{"formula": "RbNiO6I", "sg": "P312", "case": "on the lattice of KNiO6I", "xc": "HSE06", "calculated minimum direct band gap [eV]": 3.253}
{"formula": "Au2Ag3", "sg": "R-3m", "xc": "r²SCAN", "V/N [Å3/atom]": 17.4}
{"formula": "Ta2Ti5", "sg": "C2/m", "xc": "r²SCAN", "V/N [Å3/atom]": 17.5}
{"formula": "A15 V3Co", "case": "-2% strain applied along the [001] axis", "xc": "r²SCAN+rVV10", "V/N [Å3/atom]": 12.1}
{"formula": "NpRh2Ge2", "sg": "I4/mmm", "case": "+1.5% uniaxial strain along [001]", "xc": "BEEF-vdW", "remark": "doubtful: the cell isn't fully relaxed", "net magnetization [Bohr magnetons per atom]": 0.90}
{"formula": "Sr2Sc2O5", "sg": "P4/mmm", "xc": "PBEsol", "elastic stiffness coefficient c33 [GPa]": 164.4, "elastic stiffness coefficient c44 [GPa]": 45.12, "VRH Poisson's ratio": 0.383}
{"formula": "Mg2HgZnS4", "sg": "Cm", "xc": "PBEsol", "median optical transition energy [eV]": 5.785}
{"formula": "Cd5Hg3Se6Te2", "sg": "R3m", "case": "-1.5% uniaxial strain along [1-100]", "xc": "r²SCAN", "V/N [Å3/atom]": 30.5}
{"formula": "KSbTe2", "sg": "R3m", "xc": "PBEsol", "E_f [eV/atom]": -0.50}
{"formula": "HfZr3Co4Ni4In4", "sg": "P-43m", "xc": "BLYP", "density of states within about 0.4 eV of the Fermi energy [states/eV per atom]": 0.815, "spin polarization near EF [%]": -11.08, "largest local magnetic moment (spin contribution) [Bohr magnetons]": 0.692}
{"formula": "NbCuCo", "sg": "P63/mmc", "xc": "HSE12", "calculated E_gap [eV]": 0.00}
{"formula": "GaAl5SbAs5", "sg": "Pmm2", "case": "sheared by +1.5% between the [100] and [010] axes", "xc": "PBEsol+D3(BJ)", "electron band mass [mₑ]": 0.19}
{"formula": "TiV2CrN4", "sg": "Imma", "case": "Imma site ordering, fraction of unlike pairs = 46%", "xc": "SOGGA", "net magnetization [Bohr magnetons per atom]": 0.29}
{"formula": "carbon disulfide (CS2)", "sg": "P42/mnm", "xc": "PBEsol+D3", "remark": "doubtful", "mh* (harmonic average over directions) [mₑ]": 1.094}
{"formula": "potassium hypochromate (K3CrO4)", "sg": "I-42m", "xc": "HSE06", "largest local magnetic moment (spin contribution) [Bohr magnetons]": 0.958}
{"formula": "NbMo3SSe7", "sg": "P3m1", "case": "(0001) biaxial strain, ε = +1.6%", "xc": "r²SCAN+rVV10", "unit-cell parameter a [Å]": 3.381, "unit-cell edge length c [Å]": 25.70, "crystallographic density Dx [g/cm3]": 6.302, "average distance from each atom to its closest neighbor [Å]": 2.538, "d_min(Nb–first shell) [Å]": 2.582, "maximum first-shell Nb–neighbour separation r_max [Å]": 2.583}